PET-OMat-S (machine-learned potential) run on Zn6In2N (Fm-3m) (remark: without LO-TO splitting) finished: highest phonon wavenumber at q = 0 (without LO–TO splitting) = 201 cm-1
PET-MAD-S 1.6 (machine-learned potential) run on InAu2ZnGa (P3m1) (remark: without LO-TO splitting) finished: highest phonon wavenumber at q = 0 (without LO–TO splitting) = 163 cm-1
r2SCAN meta-GGA run on SrCuBr4 (I4/mcm) (remark: without LO-TO splitting) finished: highest phonon wavenumber at q = 0 (without LO–TO splitting) = 211 cm-1
DFT (PBEsol) run on GeS2 (I41/amd) (remark: without LO-TO splitting) finished: highest phonon wavenumber at q = 0 (without LO–TO splitting) = 422 cm-1
DFT (PBEsol) run on Cd3Zn2Se2Te3 (R3m) (remark: without LO-TO splitting) finished: highest phonon wavenumber at q = 0 (without LO–TO splitting) = 217 cm-1
r2SCAN meta-GGA run on CoPdAu2In (P3m1) (remark: not the ground state; without LO-TO splitting) finished: highest phonon wavenumber at q = 0 (without LO–TO splitting) = 216 cm-1
HISS run on CrB-type ScSi (Cmcm), -1% uniaxial strain along [010] (remark: without LO-TO splitting) finished: highest phonon wavenumber at q = 0 (without LO–TO splitting) = 415 cm-1
rVV10 run on TlNbOBr4 (C2) (remark: without LO-TO splitting) finished: highest phonon wavenumber at q = 0 (without LO–TO splitting) = 645 cm-1